First-principles data

r2SCAN+rVV10//rev-vdW-DF2 gives CH3CHI* on F-precovered Ru(0001), 11.8 F nm⁻² (periodic surface cell of 1.02 square nanometres) (remark: the same calculation in rev-vdW-DF2 missed its lab check on clean surfaces) a formation energy relative to CH4(g), HI(g) and H2(g) of 1.40 eV and an adsorption energy difference from the bare surface (positive if weaker) of -0.53 eV.